When an O-vacancy–2F complex near the interface of an Al2O3 overlayer on Ge(001) (depth 0.4 Å into a-Al2O3 above interface 1, the upper Ge(001) face) is calculated with r2SCAN (remark: one site in one model; not checked against measurements), the binding energy (positive if bound) relative to 2 separate atoms of interstitial F 5.1 Å into the amorphous Al2O3 (Fermi level at the VBM of Ge) is 1.69 eV, the binding energy (positive if bound) relative to 2 separate atoms of interstitial F 5.1 Å into the amorphous Al2O3 (Fermi level at mid-gap of Ge) is 1.43 eV and the binding energy (positive if bound) relative to 2 separate atoms of interstitial F 5.1 Å into the amorphous Al2O3 (Fermi level at the CBM of Ge) is 1.16 eV.